Simulation summary

Q: What does PBEsol on rescaled r²SCAN geometries give for a freestanding 1.12 nm thick membrane with (110) surface orientation, made of W (Im-3m) (5 layers of atoms, upper face decorated with ordered fluorine adatoms (7 nm⁻²), J ∥ [1-1-1], T = 300 K) (remark: not checked against measurements)?
A: The ballistic conductance per unit width for a Fermi level shift of -0.2 eV is 13.7 G₀/nm, the ballistic conductance per unit width for a Fermi level shift of -0.1 eV is 13.6 G₀/nm, the ballistic conductance per unit width for a Fermi level shift of +0.1 eV is 15.3 G₀/nm and the ballistic conductance per unit width for a Fermi level shift of +0.2 eV is 16.1 G₀/nm.